PBE run on LaNiSi (I41md), (100) surface, 6.3 Å film finished: surface energy σ = 1.31 J m-2
r2SCAN run on Hf1 Si8 Ti2 Zr1 (#8) (remark: doubtful: it includes the strain energy of another functional's geometry) finished: enthalpy of mixing ΔH_mix from the Amm2 end members ZrTiSi₄ and HfTiSi₄ = 1.260 meV per atom